Calculations on monoclinic CCaI₂N₂Yb (space group Cm) with HSE06 yield a calculated Eg of 3.07 eV.